Simulation summary

We ran DFT-r2SCAN on Ba2Ca12Ga7 (P-6) and found that its net spin moment is 0.00 Bohr magnetons per atom.
We ran DFT-r2SCAN on Ba2K3O6Tc (C2/m) and found that its net spin moment is 0.00 Bohr magnetons per atom.
We ran r2SCAN+U+rVV10 on Cl5FeSrTl (C2/c) and found that its net spin moment is 0.50 Bohr magnetons per atom.
When CeI4Li (P2/m) is calculated with r2SCAN+rVV10, the net spin moment is 0.17 Bohr magnetons per atom.
We ran DFT-r2SCAN on FeNi2V (P4/mmm) and found that its net spin moment is 0.22 Bohr magnetons per atom.
We ran r2SCAN+rVV10 on BrFIU (R3m) and found that its net spin moment is 0.75 Bohr magnetons per atom.
We ran r2SCAN+rVV10 on K2Pa2PuSe6 (C2/m) and found that its net spin moment is 0.73 Bohr magnetons per atom.
We ran DFT-r2SCAN on CrMn4Ta5 (P4/mmm) and found that its net spin moment is 0.08 Bohr magnetons per atom.
We ran DFT-r2SCAN on Ba2Ga3MgZn4 (P-4m2) and found that its net spin moment is 0.05 Bohr magnetons per atom.
When RaCrS3 (P63/mmc) is calculated with DFT-r2SCAN, the net spin moment is 0.00 Bohr magnetons per atom.
When FeMnP2Y (I-4m2) is calculated with DFT-r2SCAN, the net spin moment is 0.00 Bohr magnetons per atom.
We ran DFT-r2SCAN on BCl12Sc7 (R3) and found that its net spin moment is 0.00 Bohr magnetons per atom.